Computed values

Tl-doped 4H-SiC (P6₃mc, 3.0×10²¹ cm⁻³, 6.25% of Si sites substituted), periodic array of neutral dopants, site beside 4 C (hexagonal), at the undoped r2SCAN lattice, site symmetry 3m, no spin-orbit coupling / TASK on r²SCAN geometries (remark: not checked against measurements; another form is close in energy, and other methods may prefer it; its carriers are neither clearly free nor bound; the conduction band edge is ill-defined) / shift on doping of the lowest level into which the conduction band edge splits (minority spin) -0.072 eV / spectral weight of the lowest level into which the conduction band edge splits (minority spin) 22 % / shift on doping of the second-lowest level into which the conduction band edge splits (minority spin) 0.189 eV / spectral weight of the second-lowest level into which the conduction band edge splits (minority spin) 29 % / shift on doping of the third-lowest level into which the conduction band edge splits (minority spin) 0.653 eV / spectral weight of the third-lowest level into which the conduction band edge splits (minority spin) 27 %